Computed values

## perovskite SrSnO3 (#62)
DFT (PBE) results
hole effective mass mh* harmonically averaged over directions: 2.032 m₀

## WC-type VC
MACE-MPA-0 (machine-learned potential) results
wavenumber of the lowest-lying optical phonon at the Brillouin zone centre (negative if imaginary): 472.7 cm-1

## cubic CsMnF3
DFT (r2SCAN) results
calculated band gap Eg: 4.39 eV

## ZrTi3O8 (C222)
LDA+U results
mean atomic volume: 12.1 Å³/atom

## HfWO5 (Pm), -1% biaxial strain in the (001) plane
DFT (PBEsol) results
mean atomic volume: 13.4 Å³/atom

## ordered AlP0.5Sb0.5 (#160), +2% biaxial strain in the (0001) plane, other dimensions held
r²SCAN+rVV10 results
strain energy per atom: 9.817 meV/atom
mean biaxial stress (tension positive): 3.096 GPa

## Cd3ZnS4 (Pm), +1% biaxial strain in the (001) plane, other dimensions held
HSE06@PBE results
calculated direct band gap: 2.153 eV

## Sn3PbO4, sheet, +1.6% uniaxial strain in its plane, at right angles to a shortest lattice vector
DFT (PBEsol) results
strain energy per atom: 2.038 meV/atom
uniaxial stress (tension positive): 1.119 N/m